PBEsol (partly with r2SCAN force constants) + T-matrix and Boltzmann transport run on 3C-SiC (F-43m), Pt_C, charge state q = 0 (remark: the same calculation in r2SCAN missed its lab check; from a small supercell, whose images affect the defect strongly) finished: lattice thermal conductivity (LTC) with 1 × 10^17 defects/cm^3 at room temperature = 479 W/m-K, lattice component of the thermal conductivity at room temperature with 1 × 10¹⁸ defects per cm³ = 452 W/m-K, lattice thermal conductivity κl (300 K, 1e19 defects/cm³) = 339 W/m-K, κph (T = 300 K, N_def = 1 × 10²⁰ cm⁻³) = 137 W/m-K
harmonic free energies on RPBE//rev-vdW-DF2 run on layer of adsorbed NH3 on Si-terminated TiSi(210) (lattice parameters b < c < a), periodic surface cell of 0.97 square nanometres (remark: not checked against measurements; rough, and ignores reactions) finished: equilibrium coverage at 200 °C and 10 Pa NH3 = 0.0 per nm², equilibrium coverage at 300 °C and 10 Pa NH3 = 0.0 per nm², equilibrium coverage at 400 °C and 10 Pa NH3 = 0.0 per nm²